Simulation summary

BEEF-vdW on rev-vdW-DF2 geometries run on bare Ir(111), ordered monolayer of the carboxylic acid C12H25NO2 (R-COOH → RCOO* + ½ H2, R = 11-aminoundecyl) (remark: not checked against measurements; a thicker slab probably binds a little more strongly; a small difference, which magnifies errors) finished: energy change per molecule added on taking the packing density from 3.93 to 4.49 per nm² (negative if energy is released) = -0.9 eV, energy change per molecule added on taking the packing density from 4.49 to 5.24 per nm² (negative if energy is released) = 0.3 eV
r2SCAN+rVV10 on rev-vdW-DF2 geometries run on unfunctionalized TiC(100), ordered monolayer of the phosphonic acid C8H19O3P (R-PO(OH)2 → RPO3H* + ½ H2, R = octyl) (remark: not checked against measurements; a small difference, which magnifies errors) finished: energy change per molecule added on taking the packing density from 3.06 to 3.57 per nm² (negative if energy is released) = -3.5 eV, energy change per molecule added on taking the packing density from 3.57 to 4.29 per nm² (negative if energy is released) = -2.3 eV